Simulation summary

crystal, symmetry, system, functional, work function Φ [eV]
Ti2IrGe2, C2/m, "(100) surface, 8.7 Å film", r2SCAN, 4.39